DFT results

When an unsupported (010) nanosheet comprising 6 cationic layers of m-Hf0.5Zr0.5O2 (P21/c) (Hf and Zr in alternate planes, with 3 H2O taken up on each face per 27 Å² cell) is calculated with HSE06 on r²SCAN+rVV10 geometries (remark: not checked against measurements; some molecules are loosely bound and turn easily; sensitive to the arrangement of H; the k-mesh can miss a band edge), the χ (from bulk CBM, face with higher E_vac) is 1.19 eV and the depth of the bulk conduction band minimum below vacuum on the lower-vacuum-level side is 1.11 eV.

When an unsupported (-111) nanosheet comprising 5 cationic layers of m-HfO2 (P21/c) (with 4 HF taken up on each face per 44 Å² cell) is calculated with one-shot HSE06 on r²SCAN+rVV10 orbitals and geometries (remark: not checked against measurements; sensitive to the arrangement of H; the k-mesh can miss a band edge), the average bulk-based EA of the two surfaces is 1.64 eV.